Computed values

- MnUI6 (space group P-31m): r2SCAN+U+rVV10 largest sphere-integrated spin magnetic moment 4.60 Bohr magnetons
- GaPt3Sc4 (space group R-3m, No. 166): r2SCAN meta-GGA average Bader charge of Sc 1.63 e, average Bader charge of Pt -1.91 e, average Bader charge of Ga -0.80 e
- Cs2NaPu3O12 (space group R-3m): r2SCAN meta-GGA density of states effective mass for electrons 3.2 m₀, electron effective density of states (Nc) at 300 K 1.5e+20 per cm³, ΔE to next CB (same spin) 0.23 eV, separation between the spin-up and spin-down conduction band minima 0.05 eV, hole effective mass 7.1 m₀, hole density-of-states effective mass 4.8 m₀
- BiK2ScSe4 (space group P2/m, No. 10): r2SCAN meta-GGA r²SCAN bandgap excluding SOC 1.99 eV